First-principles data

Within PBE, Al4GaAs5 (space group R3m) is found to have a cell parameter a of 4.058 angstrom, a unit cell dimension c of 49.63 angstrom, a ρ of 3.888 g/cc, an average nearest-neighbour interatomic distance of 2.482 angstrom, a shortest As–X distance (X in the first shell) of 2.479 angstrom and a maximum first-shell bond length around arsenic of 2.490 angstrom.